Calculations on the recoil ejection of H from the surface of H-terminated Si(111) with an additional 1.7 H per nm² (H recoil perpendicular to and away from the surface, outermost site, 1 H–Si surface bond, cell area 1.15 nm², 0 K) with r2SCAN molecular dynamics (remark: not checked against measurements) yield a residual outward Ek of escaped H (est., E_recoil = 3.591 eV) of 0.08 eV and a residual outward Ek of escaped H (est., E_recoil = 5.133 eV) of 1.65 eV.